PBEsol ΔSCF on r2SCAN+rVV10 geometries gives a surface Ru atom (bonded to H and 9 Ru, and to O of the adsorbate; level with the adsorbate-free surface's top heavy atom; one of 3 alike) beside adsorbed atomic O on Ru(0001) surface with a monolayer of hydrogen adsorbed at fcc hollow sites (surface coverage 0.99 nm⁻²) (remark: at best metastable, as a reacted form is lower; a bond of the surface opens) a Ru 3d5/2 BE (vs. EF, one-point calibration to experiment) of 280.05 eV and a ruthenium 3d5/2 core-electron binding energy shift (ΔCEBE) from the same level in the substrate of 0.06 eV. PBEsol ΔSCF on r2SCAN+rVV10 geometries predicts that a surface Ru atom (bonded to H, 6 Al and 4 Ru, and to Si of the adsorbate; 0.1 Å above the adsorbate-free surface's top heavy atom) beside reacted SiHMe3 (split into C2H6Si (on Ru), H (on Ru) and CH3 (on Ru)) on bare RuAl(110) (coverage 1.00 per nm²) (remark: its lab check passed, but had no case like this; its calibration, in a metal, may not carry over; other products may be lower) has a Ru 3d5/2 BE (vs. EF, one-point calibration to experiment) of 279.02 eV.